First-principles data

r2SCAN meta-GGA run on Sr2MgIrO6 (No. 225) (remark: has imaginary modes; may be too low, without LO-TO splitting) finished: highest phonon frequency ω_max = 818 cm^-1
r2SCAN meta-GGA run on Ni7Pt (Fm-3m) finished: highest phonon frequency ω_max = 298 cm^-1, phonon band centre = 193 cm^-1, Debye temp. (from avg. phonon frequency) = 371 K, widest phononic band gap = 0 cm^-1, zero-point vibrational energy (ZPVE) = 35.9 meV per atom, mass-specific isochoric heat capacity at 298 K = 0.305 J g⁻¹ K⁻¹
r²SCAN+rVV10 run on MnPt3O8 (No. 166) finished: highest phonon frequency ω_max = 648 cm^-1, highest zone-centre LO frequency = 633 cm^-1, phonon band centre = 423 cm^-1, Debye temp. (from avg. phonon frequency) = 811 K, widest phononic band gap = 66 cm^-1, zero-point vibrational energy (ZPVE) = 78.6 meV per atom
r2SCAN meta-GGA run on NaMg3Al6Si6O18(BO3)3(OH)4 (R3m) finished: highest phonon frequency ω_max = 3953 cm^-1, phonon band centre = 619 cm^-1, Debye temp. (from avg. phonon frequency) = 1188 K, widest phononic band gap = 2319 cm^-1, zero-point vibrational energy (ZPVE) = 115.2 meV per atom, mass-specific isochoric heat capacity at 298 K = 0.837 J g⁻¹ K⁻¹
r²SCAN+U run on Ni2PdF6 (No. 136) finished: highest phonon frequency ω_max = 527 cm^-1, highest zone-centre LO frequency = 524 cm^-1, phonon band centre = 273 cm^-1, Debye temp. (from avg. phonon frequency) = 524 K, widest phononic band gap = 8 cm^-1, zero-point vibrational energy (ZPVE) = 50.8 meV per atom
r²SCAN+U run on NiGe(BO3)2 (No. 148) finished: highest phonon frequency ω_max = 1407 cm^-1, highest zone-centre LO frequency = 1407 cm^-1, phonon band centre = 570 cm^-1, Debye temp. (from avg. phonon frequency) = 1094 K, widest phononic band gap = 272 cm^-1, zero-point vibrational energy (ZPVE) = 106.1 meV per atom
r²SCAN+U run on MnCr2SnO6 (No. 146) finished: highest phonon frequency ω_max = 678 cm^-1, highest zone-centre LO frequency = 668 cm^-1, phonon band centre = 381 cm^-1, Debye temp. (from avg. phonon frequency) = 731 K, widest phononic band gap = 30 cm^-1, zero-point vibrational energy (ZPVE) = 70.8 meV per atom
r²SCAN+rVV10 run on NaLi2AcBi2 (No. 164) finished: highest phonon frequency ω_max = 332 cm^-1, highest zone-centre LO frequency = 325 cm^-1, phonon band centre = 155 cm^-1, Debye temp. (from avg. phonon frequency) = 297 K, widest phononic band gap = 60 cm^-1, zero-point vibrational energy (ZPVE) = 28.8 meV per atom
r2SCAN meta-GGA run on Ba3Nb2O2(PO4)4 (No. 2) finished: highest phonon frequency ω_max = 1184 cm^-1, highest zone-centre LO frequency = 1184 cm^-1, phonon band centre = 448 cm^-1, Debye temp. (from avg. phonon frequency) = 859 K, widest phononic band gap = 176 cm^-1, zero-point vibrational energy (ZPVE) = 83.3 meV per atom
r2SCAN meta-GGA run on La6MnSn2S14 (P3) finished: highest phonon frequency ω_max = 401 cm^-1, highest zone-centre LO frequency = 401 cm^-1, phonon band centre = 180 cm^-1, Debye temp. (from avg. phonon frequency) = 346 K, widest phononic band gap = 34 cm^-1, zero-point vibrational energy (ZPVE) = 33.5 meV per atom
r²SCAN+rVV10 run on MgHg2Se3 (No. 44) finished: highest phonon frequency ω_max = 300 cm^-1, highest zone-centre LO frequency = 300 cm^-1
r2SCAN meta-GGA run on Ba3WO6 (P-1) finished: highest phonon frequency ω_max = 797 cm^-1, highest zone-centre LO frequency = 797 cm^-1, phonon band centre = 272 cm^-1, Debye temp. (from avg. phonon frequency) = 521 K, widest phononic band gap = 93 cm^-1, zero-point vibrational energy (ZPVE) = 50.5 meV per atom